Simulation summary

* oxygen-vacancy–hydrogen complex near the interface of an amorphous SiO2 film on amorphous InGaZnO4, in the amorphous InGaZnO4, 0.7 Å away from interface 2: DFT-HSE06 (remark: one site in one model; a lower structure may be missing; the passivant doesn't stay bonded at the defect; binding against interstitial H probably comes from the glass's unlike sites, not an attraction; includes a wider rearrangement of the stack; its depth differs with its charge; not checked against measurements) hydrogen binding energy with respect to interstitial H 4.1 Å into amorphous SiO2 (positive = bound), Fermi level in the middle of the amorphous InGaZnO4 band gap 0.69 eV